DFT results

Within LAK, BaCu8P4 (space group I4/m) (r2SCAN structure) is found to have a mean Fermi velocity of 4.86 ×10⁵ m/s.
Within DFT (r2SCAN), Y3GaC (space group Pm-3m) (r2SCAN-relaxed structure) (remark: its Fermi surface is small, so slight doping could change this greatly) is found to have a mean Fermi velocity of 2.53 ×10⁵ m/s.
LuPtP (space group P-6m2) (r2SCAN-relaxed structure) was studied in hybrid DFT (HSE06) (remark: the lattice has imaginary phonons at 295 K in one or more functionals), where its mean Fermi velocity equals 8.02 ×10⁵ m/s.
Within DFT (r2SCAN), Y2CoGa8 (space group P4/mmm) (r2SCAN-relaxed structure) is found to have a mean Fermi velocity of 7.61 ×10⁵ m/s.